crystal  symmetry  case  method  result
AgSbF6  R-3  at 12 GPa  HISS  calculated Eg (direct) 4.930 eV
CaLaAg2As2  P-3m1  in the unit cell of CaLaPd2As2  DFT-r2SCAN  resistivity ρ at 300 K 91.2 μΩ-cm